{"compound": "amorphous oxide of Ga and Zn in the atomic ratio 5:1", "system": "Ga atom (bonded to 4 O; 3.59 Å from the defect) at an O vacancy holding one H (charge -1; as H on metal; the missing O was bonded to 3 Ga; nearest metals Ga at 1.8 Å, Ga at 1.8 Å, Ga at 1.9 Å, Zn at 3.6 Å and Ga at 3.6 Å)", "method": "r²SCAN", "remark": "such values missed their lab check; a learned potential made the glass; metals trap two of the electrons", "quadrupole coupling C_Q of ⁷¹Ga [MHz]": 9.6, "field-gradient asymmetry η": 0.60}
{"compound": "amorphous oxide of In and Ga in the atomic ratio 1:5", "system": "Ga atom (bonded to 5 O; to 4 O without the defect; 3.16 Å from the defect) at interstitial H (charge -1; as a hydroxyl; nearest metals Ga at 2.2 Å, Ga at 2.4 Å, In at 2.7 Å, In at 3.0 Å and Ga at 3.2 Å)", "method": "r²SCAN", "remark": "such values missed their lab check; a learned potential made the glass; metals trap two of the electrons, and in HSE06 such forms are almost never as stable as charge +1; includes a lasting rearrangement of the glass", "quadrupole coupling C_Q of ⁷¹Ga [MHz]": 16.9, "field-gradient asymmetry η": 0.68}
{"compound": "amorphous In-Ga oxide (In:Ga = 1:2)", "system": "Ga atom (bonded to 4 O; 3.84 Å from the defect) at interstitial H (charge +1; as a hydroxyl; nearest metals Ga at 2.3 Å, Ga at 2.4 Å, In at 2.5 Å, Ga at 3.0 Å and In at 3.0 Å)", "method": "r²SCAN", "remark": "such values missed their lab check; a learned potential made the glass", "quadrupole coupling C_Q of ⁷¹Ga [MHz]": 14.3, "field-gradient asymmetry η": 0.89}
{"compound": "amorphous In-Ga-Zn oxide (In:Ga:Zn = 2:3:1)", "system": "Ga atom (bonded to 4 O at 1.81 to 1.91 Å), defect-free, quenched sample 4", "method": "r²SCAN with semicore states", "remark": "such values missed their lab check; a learned potential made the glass; the sign means little, as η is near 1", "quadrupole coupling C_Q of ⁷¹Ga [MHz]": 16.9}
{"compound": "amorphous oxide of Ga and Zn in the atomic ratio 2:1", "system": "Ga atom (bonded to 5 O at 1.84 to 2.25 Å), quenched structure 4, no defects", "method": "r²SCAN with semicore states", "remark": "such values missed their lab check; a learned potential made the glass", "quadrupole coupling C_Q of ⁷¹Ga [MHz]": -10.8}
{"compound": "amorphous In-Ga-Zn oxide (In:Ga:Zn = 1:4:1)", "system": "Ga atom (bonded to 5 O; to 4 O without the defect; 2.28 Å from the defect) at interstitial H (charge +1; as a hydroxyl; nearest metals Ga at 2.3 Å, In at 2.5 Å, In at 2.5 Å, Ga at 2.6 Å and Ga at 2.8 Å)", "method": "HSE06 on r²SCAN geometries", "remark": "such values missed their lab check; a learned potential made the glass", "quadrupole coupling C_Q of ⁷¹Ga [MHz]": -29.5}
{"compound": "amorphous-phase Ga2O3", "system": "Ga atom (bonded to 5 O; 3.57 Å from the defect) at interstitial H (charge +1; as a hydroxyl; nearest metals Ga at 2.4 Å, Ga at 2.4 Å, Ga at 2.6 Å, Ga at 2.7 Å and Ga at 3.4 Å)", "method": "r²SCAN", "remark": "such values missed their lab check; a learned potential made the glass; the sign means little, as η is near 1", "quadrupole coupling C_Q of ⁷¹Ga [MHz]": 8.8, "field-gradient asymmetry η": 0.91}
{"compound": "amorphous oxide of In and Ga in the atomic ratio 1:1", "system": "Ga atom (bonded to 4 O at 1.81 to 1.89 Å), quenched structure 5, no defects", "method": "LAK on r²SCAN geometries", "remark": "such values missed their lab check; a learned potential made the glass", "quadrupole coupling C_Q of ⁷¹Ga [MHz]": 21.3}
{"compound": "amorphous oxide of In and Ga in the atomic ratio 2:1", "system": "Ga atom (bonded to 5 O at 1.87 to 2.25 Å), quenched structure 3, no defects", "method": "r²SCAN with semicore states", "remark": "such values missed their lab check; a learned potential made the glass", "quadrupole coupling C_Q of ⁷¹Ga [MHz]": 16.7}